| crystal | space group | system | method | remark | result |
|---|---|---|---|---|---|
| CdZnS2 | Pmc21 | - | DFT-r2SCAN | signs depend on the cell's orientation | ions' part of the Pockels coefficient (r33) -0.87 pm/V; ions' part of the Pockels coefficient (r23) 0.58 pm/V; ions' part of the Pockels coefficient (r42) 0.41 pm/V; ions' part of the Pockels coefficient (r51) 0.53 pm/V; ions' part of the Pockels coefficient (r13) 0.41 pm/V |
| orthorhombic RbPdAlF6 | Pnma | at 300 K | DFT-r2SCAN | - | lattice thermal conductivity 1.1 W/(m K); isotopically pure lattice thermal conductivity 1.1 W/(m K); lattice thermal conductivity in 100 nm grains 1.1 W/(m K); lattice thermal diffusivity 0.46 mm²/s; isochoric heat capacity 2.38 MJ/(m³ K); heat capacity weighted anharmonic linewidth percent of frequency 5.7 |
| kesterite Ag2ZnGeS4 | I-4 | - | DFT-r2SCAN | - | static permittivity 9 |
| rhombohedral Pb8Zn(BO3)6 | R-3 | electron carriers | r2SCAN with spin–orbit coupling | - | highest power factor over relaxation time (300 K) 12 ×10¹⁰ W/(m K² s); highest power factor over relaxation time (600 K) 14 ×10¹⁰ W/(m K² s); highest power factor over relaxation time (900 K) 14 ×10¹⁰ W/(m K² s) |
| monoclinic YTa3N6 | P21/m | - | r2SCAN with spin–orbit coupling | The undoped crystal's own electrons and holes change the coefficient by 10 μV/K or more up to 10¹⁹ per cm³ at 900 K, and the second set's often at heavier doping and lower temperature too. Those values hang on the gap, and on giving electrons and holes the same relaxation time. r2SCAN usually makes a gap too narrow. HSE06 gives these bands a gap of 1.29 eV | undoped Seebeck coefficient with scattering by density of states (600 K) -310 μV/K; undoped Seebeck coefficient with scattering by density of states (900 K) -305 μV/K |
| cubic potassium silicide | P-43n | - | DFT-r2SCAN | - | highest phonon frequency 494 cm-1; mean phonon frequency 170 cm-1; Debye temperature of the mean phonon frequency 325 K; widest phonon gap 115 cm-1; zero point energy 31.6 meV/atom; isochoric specific heat at 298 K 0.688 J/(g K) |
| Cu2BeGeS4 | I-42m | electrons | HSE06 with spin–orbit coupling | - | highest power factor over relaxation time (300 K) 7.4 ×10¹⁰ W/(m K² s); highest power factor over relaxation time (600 K) 21 ×10¹⁰ W/(m K² s); highest power factor over relaxation time (900 K) 36 ×10¹⁰ W/(m K² s) |
| cubic BaIrP | P213 | - | PBEsol with spin–orbit coupling | - | root mean square Fermi speed 0.33 ×10⁶ m/s; coupling weighted logarithmic mean phonon energy 16 meV; coupling weighted root mean square phonon energy 24 meV; lambda times mean square phonon energy 210 meV²; phonon energy below which half of lambda lies 15 meV; highest phonon energy 48 meV |
| CrNbO4 | C2/m | at 600 K | r2SCAN+U | - | lattice thermal conductivity within one 100 nm grain (a) 5.3 W/(m K); lattice thermal conductivity within one 100 nm grain (b) 9.0 W/(m K); lattice thermal conductivity within one 100 nm grain (c) 5.4 W/(m K) |
| orthorhombic TaO2I | Cmcm | at 300 K | r2SCAN+rVV10 | - | frequency below which heat is carried in 100 nm grains (50%) 82 cm-1; frequency below which heat is carried in 100 nm grains (90%) 288 cm-1 |
| orthorhombic RbPSe2S | Immm | - | r2SCAN+rVV10 | - | vibrational free energy (50 K) 33 meV/atom; vibrational free energy (100 K) 26 meV/atom; vibrational free energy (200 K) 1 meV/atom; vibrational free energy (298 K) -35 meV/atom; vibrational free energy (600 K) -185 meV/atom; vibrational free energy (1000 K) -443 meV/atom |
| rhombohedral SrMg(SO4)2 | R-3 | electron carriers | r2SCAN with spin–orbit coupling | - | highest power factor over relaxation time (with a coefficient of at least 100 microvolt per K, 600 K) 8.0 ×10¹⁰ W/(m K² s); highest power factor over relaxation time (with a coefficient of at least 100 microvolt per K, 900 K) 17 ×10¹⁰ W/(m K² s) |
| trigonal AgInP2Se6 | P-31c | valence-band holes | HSE06 with spin–orbit coupling | - | Seebeck coefficient at 300 K (doping 1e+18 per cm³) 626 μV/K; Seebeck coefficient at 300 K (doping 1e+19 per cm³) 429 μV/K; Seebeck coefficient at 300 K (doping 1e+20 per cm³) 239 μV/K; Seebeck coefficient at 300 K (doping 1e+21 per cm³) 91 μV/K |
| antarcticite (CaCl2·6H2O) | - | valence-band holes | HSE06 with spin–orbit coupling | - | Seebeck coefficient at 300 K (doping 1e+18 per cm³) 701 μV/K; Seebeck coefficient at 300 K (doping 1e+19 per cm³) 502 μV/K; Seebeck coefficient at 300 K (doping 1e+20 per cm³) 306 μV/K; Seebeck coefficient at 300 K (doping 1e+21 per cm³) 124 μV/K |
| rhombohedral NdZnPO | R-3m | at 600 K | DFT-r2SCAN | - | median free path (heat carriers) 39 nm; median speed (heat carriers) 2.7 km/s; median lifetime (heat carriers) 13 ps |
| Li2CdGeO4 | Pmn21 | - | DFT-r2SCAN | signs depend on the cell's orientation | second-harmonic coefficient (d33) 1.71 pm/V; second-harmonic coefficient (d32) -0.38 pm/V; second-harmonic coefficient (d31) 0.16 pm/V |